{"compound": "the reaction SiIOC(CH3)(CHC(CH3)(O))* → SiOC(CH3)(CHC(CH3)(O))* + I* on Co/Si-terminated CoSi2(110)", "method": "harmonic transition-state theory on optB88-vdW//rev-vdW-DF2", "remark": "the same calculation in rev-vdW-DF2 missed its lab check on barriers; DFT didn't follow the whole path", "log10(k_f/s⁻¹) at 200 °C": 9.0, "log10(k_f/s⁻¹) at 300 °C": 9.6, "log10(k_f/s⁻¹) at 400 °C": 10.1, "log10 of the backward rate constant in site⁻¹ s⁻¹ at 300 °C and unit coverages": 10.4}
{"compound": "SiIOCH(CH3)2(ads) → SiOCH(CH3)2(ads) + I(ads) on C54-TiSi2(131) (Si/Ti termination, a < b < c)", "method": "harmonic transition-state theory on RPBE//rev-vdW-DF2", "log10(k_f/s⁻¹) at 200 °C": 12.3, "log10(k_f/s⁻¹) at 300 °C": 12.3, "log10(k_f/s⁻¹) at 400 °C": 12.3, "log10 of the backward rate constant in site⁻¹ s⁻¹ at 300 °C and unit coverages": 8.5}
{"compound": "the reaction HCOOH* → HCOO* + H* on Ru(0001) precovered with 2.9 PF3 per nm²", "system": "1.02 nm² cell", "method": "harmonic transition-state theory on RPBE//rev-vdW-DF2", "log10(k_f/s⁻¹) at 200 °C": 10.0, "log10(k_f/s⁻¹) at 300 °C": 10.6, "log10(k_f/s⁻¹) at 400 °C": 11.0, "log10 of the backward rate constant in site⁻¹ s⁻¹ at 300 °C and unit coverages": 3.8}
{"compound": "reaction Al(acac)I* → AlI* + acac* on Al/Cu-terminated θ-CuAl2(101)", "system": "acac: acetylacetonate", "method": "harmonic transition-state theory on rev-vdW-DF2", "remark": "this method missed its lab check on barriers", "log10(k_f/s⁻¹) at 200 °C": 1.9, "log10(k_f/s⁻¹) at 300 °C": 4.2, "log10(k_f/s⁻¹) at 400 °C": 5.8, "log10 of the backward rate constant in site⁻¹ s⁻¹ at 300 °C and unit coverages": 8.1}
{"compound": "reaction Ir(CH2CHCHCH2)(Cp)* → Ir(CH2CHCHCH2)* + (Cp)* on Ir(211) precovered with 5.5 H per nm²", "system": "simulation cell of 1.82 nm² in the surface plane", "method": "harmonic transition-state theory on optB88-vdW//rev-vdW-DF2", "remark": "the same calculation in rev-vdW-DF2 missed its lab check on clean surfaces' barriers; the barrier may be far too high, as the path may not begin at the reactant's lowest pose; DFT didn't follow the whole path; may be too fast, as any rise to the separated fragments isn't counted", "log10(k_f/s⁻¹) at 200 °C": -3.2, "log10(k_f/s⁻¹) at 300 °C": -0.5, "log10(k_f/s⁻¹) at 400 °C": 1.4, "log10(s_r) at 300 °C, with s_r the reactive sticking coefficient without blocking by the layer": 0.0}
{"compound": "elementary step CCHCH2CHCCHCH2CO* + * → CCHCH2CHCCHCHCO* + H* on Pt(111)", "method": "harmonic transition-state theory on RPBE//rev-vdW-DF2", "log10(k_f/s⁻¹) at 200 °C": 4.0, "log10(k_f/s⁻¹) at 300 °C": 5.6, "log10(k_f/s⁻¹) at 400 °C": 6.7, "log10 of the backward rate constant in site⁻¹ s⁻¹ at 300 °C and unit coverages": 4.0}
{"compound": "the reaction SiHOC(CH3)(CHC(CH3)(O))* → SiOC(CH3)(CHC(CH3)(O))* + H* on Sc/Si-terminated ScSi(010) (axes c < a < b)", "method": "harmonic transition-state theory on RPBE//rev-vdW-DF2", "remark": "the barrier may be too low, as DFT didn't follow the whole path", "log10(k_f/s⁻¹) at 200 °C": 5.4, "log10(k_f/s⁻¹) at 300 °C": 6.8, "log10(k_f/s⁻¹) at 400 °C": 7.8, "log10 of the backward rate constant in site⁻¹ s⁻¹ at 300 °C and unit coverages": 5.9}
{"compound": "elementary step CHCCHCHCCH* + * → CHCCHCHCC* + H* on Rh(100)", "method": "harmonic transition-state theory on optB88-vdW//rev-vdW-DF2", "remark": "the same calculation in rev-vdW-DF2 missed its lab check on barriers", "log10(k_f/s⁻¹) at 200 °C": 5.6, "log10(k_f/s⁻¹) at 300 °C": 7.0, "log10(k_f/s⁻¹) at 400 °C": 8.0, "log10 of the backward rate constant in site⁻¹ s⁻¹ at 300 °C and unit coverages": 6.8, "log10 of the probability of reaction per surface impingement from the gas at 300 °C": 0.0}